With HSE, we obtain for MgMnPt2 (space group Pmmm) (+2.25% uniaxial deformation along [110]) a volume of 15.5 Å³ per atom.

With HSE, we obtain for WAgPtNi (space group I-4m2) a density of states within about 0.2 eV of the Fermi level of 0.562 states/eV per atom and a mean Fermi velocity of 3.823 10⁵ m/s.

Calculations on Sc3Sb2Se (space group P-3m1) with r²SCAN yield a resistivity times mean free path, ρλ (along c) of 39.63 10⁻¹⁶ Ω m².

Calculations on NbW3 (space group Immm) with HSE yield a density of states within about 0.2 eV of the Fermi level of 0.300 states/eV per atom and a mean Fermi velocity of 8.953 10⁵ m/s.

Calculations on SrLiSF (space group P4/nmm) with r²SCAN yield a density of 3.455 g/cm³, a mean distance to the nearest neighbour of 2.454 Å, a lattice constant a of 3.985 Å, a lattice constant c of 8.814 Å and a mean distance from the Li site to its 4 nearest neighbours of 2.449 Å.

Calculations on SnGe2C (space group R3m) ((0001) biaxial strain, ε_∥ = +2%, ε_⊥ = 0) with r²SCAN yield a density of states within about 0.2 eV of the Fermi level of 0.049 states/eV per atom, an energy relative to the unstrained cell of 10.82 meV/atom and a mean in-plane stress, positive in tension of 4.247 GPa.

With GGA-PBEsol, we obtain for BaMn2SbAs (space group I4mm) (remark: not the ground state) a computed band gap of 0.00 eV.

With GGA-PBEsol, we obtain for Ba3GeN (space group Pm-3m) a density of states within about 0.2 eV of the Fermi level of 1.295 states/eV per atom, a Drude plasma energy (mean over directions) of 3.027 eV and a resistivity times mean free path, ρλ (mean over directions) of 15.17 10⁻¹⁶ Ω m².

Calculations on Heusler ZrPd2Al (space group Fm-3m) with EAM (force field) (remark: without LO-TO splitting) yield a highest zone-center phonon frequency of 215 cm⁻¹.

With GGA-PBEsol, we obtain for Ru3Pd3Ge2Si (space group P-6) (remark: without LO-TO splitting) a highest zone-center phonon frequency of 364 cm⁻¹.

Calculations on BaGe2Si2 (space group P-3m1) with GGA-PBEsol (remark: without LO-TO splitting) yield a highest zone-center phonon frequency of 318 cm⁻¹.

Calculations on Ir4P4TeS3 (space group R3) with PET-OMat-S (machine-learned potential) yield a shear modulus (Hill average) of 115.7 GPa, a Young's modulus (Hill average) of 284.4 GPa, a highest zone-centre vibration of the computed cell of 442.1 cm⁻¹, an energy of mixing from IrPTe and IrPS in the P213 structure of 69.61 meV/atom, a Poisson's ratio (Hill average) of 0.229 and a longitudinal speed of sound in a polycrystal of 5.895 km/s.

Calculations on MgCd2ZnSO3 (space group Pm) (-0.8% uniaxial deformation along [010]) with HSE (remark: without LO-TO splitting) yield a highest zone-center phonon frequency of 531 cm⁻¹.

With PET-OMat-S (machine-learned potential), we obtain for InAl2NP2 (space group Imm2) (under 2 GPa pressure) a volume of 18.3 Å³ per atom.

With SevenNet-l3i5 (machine-learned potential), we obtain for Cu2ZnGeTe4 (space group I-4) (+2% uniaxial deformation along [100]) a volume of 28.1 Å³ per atom.

With GGA-PBEsol, we obtain for Y2Ti2GeSi (space group P4mm) a volume of 20.2 Å³ per atom.